compound; space group; case; method; net spin moment [μB per atom]
silver chromium disulfide; R3m, rhombohedral; uniaxial strain ε = -2% along [0001]; PBE+U; 0.75
vanadium dioxide(B); C2/m, monoclinic; (100) in-plane biaxial strain of +2%, no out-of-plane cell relaxation; HSE06; 0.33
HfCoNiSi2; I-4m2, tetragonal; (110) biaxial strain, ε = +3.6%; RPBE; 0.12
HfCrNi2B2; P-62m; -; PBE; 0.19